Calculated properties

We ran r2SCAN+rVV10 on C18H14Cl4N2O6 in #2 and found that its C24 is 9.0 GPa, its C25 is -8.1 GPa, its C26 is -13.1 GPa, its C34 is 8.8 GPa, its C35 is -10.1 GPa and its C36 is -12.1 GPa.
We ran r2SCAN+rVV10 on Na2AuSb in #63 and found that its C44 is 29.5 GPa, its C55 is 11.6 GPa and its C66 is 8.5 GPa.
When CsCuZrSe3 in #63 is calculated with r2SCAN+rVV10, the C11 is 95.7 GPa, the C12 is 19.4 GPa, the C13 is 14.5 GPa, the C22 is 50.7 GPa, the C23 is 20.5 GPa and the C33 is 123 GPa.
When C17H11NO in P-1 is calculated with r2SCAN+rVV10, the C24 is 0.2 GPa, the C25 is 1.2 GPa, the C26 is -6.6 GPa, the C34 is -1.7 GPa, the C35 is 3.4 GPa and the C36 is -1.9 GPa.